{"formula": "Sc2Mg2Cu", "sg": "No. 139", "xc": "r²SCAN", "shear modulus [GPa]": 34.1, "Young's modulus [GPa]": 85.6, "Poisson ratio": 0.25, "density [g/cm³]": 3.24, "hydrostatic bulk modulus [GPa]": 56.6, "universal anisotropy index": 1.8}
{"formula": "LaScMgSn2", "sg": "No. 119", "xc": "r²SCAN", "shear modulus [GPa]": 33.8, "Young's modulus [GPa]": 85.5, "Poisson ratio": 0.26, "density [g/cm³]": 5.45, "hydrostatic bulk modulus [GPa]": 60.1, "universal anisotropy index": 0.09}